First-principles data

Sr4SbBr5 (space group C2/m, monoclinic), (010) surface, d_slab = 4.6 Å
functional: r2SCAN
average nearest-neighbor distance ⟨dNN⟩: 2.999 Å
film thickness (nucleus to nucleus): 2.945 Å
smallest interatomic separation: 2.896 Å

perovskite YGaO3, (100) surface, d_slab = 8.3 Å
functional: MACE-MPA-0+D3(BJ) (machine-learned potential)
γ_surf: 1.51 J m⁻²

FeIr2 (space group C2/m)
functional: PBEsol
remark: not the ground state
smallest interatomic separation: 2.568 Å

Rb2LiRhBr6 (space group P-3m1, trigonal), (10-10) surface, d_slab = 6.3 Å
functional: HSE06
calculated Eg: 3.11 eV

TaW5Mo (space group Fmm2, orthorhombic)
functional: r2SCAN
density of states within about 0.4 eV of the Fermi energy: 0.415 states/eV per atom

BaO, (10-10) film, about 8 Å thick, with Ca for the outermost Ba
functional: HISS+SOC
E_vac − E_CBM: 1.55 eV

Cu3Au-type VIr3, (311) surface, d_slab = 4.6 Å
functional: r2SCAN
γ_surf: 3.22 J m⁻²

HfNbMn2 (space group Fm-3m, cubic), neutral Nb vacancy defect (Vac_{Nb}), 32-atom simulation cell
functional: HSE06
density of states within about 0.4 eV of the Fermi energy: 0.391 states/eV per atom
electron spin polarization in an energy window around EF: -36.86 %
total spin magnetic moment of the cell: 9.36 μ_B
highest spin magnetic moment among all atomic sites: 1.517 μ_B

TiCoAl (space group Cmcm)
functional: HSE06
calculated Eg: 0.00 eV

BaSrAu4, (100) film, about 7 Å thick ({11-20} on the underlying hexagonal axes), with Cu for the outermost Au
functional: vdW-DF-C09
density of states within about 0.2 eV of the Fermi energy: 0.378 states/eV per atom

V4O3F5 (space group Imm2), Ti substituting for V (next to 3 F and 3 O), 1 in 12
functional: HSE06
remark: doubtful: the cells may be in different spin or electronic states, so their differences needn't come from the stated change
calculated widest band gap in the vicinity of the Fermi level: 0.983 eV
calculated occupied-unoccupied gap: 0.983 eV
highest spin magnetic moment among all atomic sites: 2.322 μ_B

ordered CuIn0.5Al0.5Te2 (space group I-4, tetragonal)
functional: PET-OMat-S (machine-learned potential)
frequency of the lowest Γ-point optical mode (negative values denote imaginary frequencies): 48.17 cm⁻¹